CuGaCl4 [P-42c], holes by HSE06+SOC (remark: The holes are so heavy that they may hop rather than move in bands, which the calculation assumes) → Seebeck coefficient (1e+18 cm⁻³ doping, 300 K) 730 μV K⁻¹, Seebeck coefficient (1e+19 cm⁻³ doping, 300 K) 532 μV K⁻¹, Seebeck coefficient (1e+20 cm⁻³ doping, 300 K) 337 μV K⁻¹, Seebeck coefficient (1e+21 cm⁻³ doping, 300 K) 165 μV K⁻¹
α-trigermanium tetranitride, holes by HSE06+SOC → Seebeck coefficient (1e+18 cm⁻³ doping, 300 K) 662 μV K⁻¹, Seebeck coefficient (1e+19 cm⁻³ doping, 300 K) 464 μV K⁻¹, Seebeck coefficient (1e+20 cm⁻³ doping, 300 K) 264 μV K⁻¹, Seebeck coefficient (1e+21 cm⁻³ doping, 300 K) 52 μV K⁻¹
magnesium aluminium hydride [P3̄m1], holes by r²SCAN+SOC → Seebeck coefficient (1e+18 cm⁻³ doping, 600 K) 792 μV K⁻¹, Seebeck coefficient (1e+19 cm⁻³ doping, 600 K) 593 μV K⁻¹, Seebeck coefficient (1e+20 cm⁻³ doping, 600 K) 396 μV K⁻¹, Seebeck coefficient (1e+21 cm⁻³ doping, 600 K) 206 μV K⁻¹
C14 FeBe2 [P63/mmc] by DFT (r2SCAN) → Fe RMS displacement per axis at 298 K 0.055 Å, Be RMS displacement per axis at 298 K 0.071 Å